Computed values

When tetragonal SrHBr in P4/nmm is calculated with PBEsol's bands and phonons, by Fröhlich's formula, the Fröhlich parameter max(αe, αh) is 2.9.
When trigonal Sr₂SBr₂ in P3̄m1 is calculated with PBEsol's bands and phonons, by Fröhlich's formula, the Fröhlich parameter max(αe, αh) is 3.4.
When βII-Li₃VO₄ is calculated with PBEsol's bands and phonons, by Fröhlich's formula, the Fröhlich parameter max(αe, αh) is 7.0.